Simulation summary

HSEsol predicts that the monoclinic LiPoO2Br (010) surface (P21/m, monoclinic) (8.2 Å film) has an ionisation energy of 7.19 eV.
rVV10 gives an ultrathin sheet of rhombohedral ZrTiSnS6 (zirconium titanium tin sulfide) (R3, rhombohedral) (1 layer) (remark: doubtful) an ionisation energy of 6.64 eV.
DFT (PBEsol) predicts that an ultrathin sheet of ZnBi2F12 (zinc bismuth fluoride) has an ionisation energy of 10.50 eV.
AM05 predicts that the (100) surface of RbKSb2S4 (C2) (19.0 Å film) has an ionisation energy of 4.40 eV.